BiLa3O12Sc4 [P1] was studied in DFT-PBEsol, where its reciprocal of the direction-averaged inverse hole effective mass equals 3.294 m_0, its modulus of rigidity (Hill average) equals 70.70 GPa, its modulus of elasticity (Hill average) equals 179.7 GPa, its maximum zone-centre phonon frequency ω_max of the modelled cell equals 683.2 cm⁻¹, its excess enthalpy over a mechanical mixture of Cc ScBiO3 and Cc ScLaO3 equals 5.822 meV atom⁻¹ and its νH equals 0.271.